crystal & symmetry & theory & electron effective mass [m_e] \\
\hline
MgCd$_{4}$SSe$_{4}$ & R3m & r2SCAN+rVV10+SOC & 0.13 \\